Calculated properties

crystal; symmetry; system; method; remark; result
alpha-quartz GeO2; P3121; N on O's site, net spin 2 μB at charge +1 and 1 μB at charge 0; HISS; "the same atoms are lower as another defect; from an extrapolated curve; such barriers missed their lab check, and real ones can be far lower"; classical barrier for electron capture at charge state +1 (configuration-coordinate diagram) 1.09 eV
low quartz (SiO₂); -; (N_O–Fᵢ) defect complex, spin state with total moment 1 μB for defect charge -1 and 0 μB for defect charge -2; r2SCAN meta-GGA; "it has rearranged away from the named sites; the pair isn't bound at some charges"; "generalized coordinate change ΔQ, charge states -1/-2 13.30 amu^½ Å; largest single-atom relaxation between charge states -1 and -2 2.30 Å"